DFT results

With r2SCAN on HSE06 geometries, we obtain for the Ir_i defect in α-quartz SiO2 (P3_221, trigonal) (q = +1, S = 1, approximate C2 symmetry) a summed spin population Σρ(Ir) of 1.67 electrons, a summed spin population Σρ(O) of 0.33 electrons and a summed spin population Σρ(Si) of 0.00 electrons.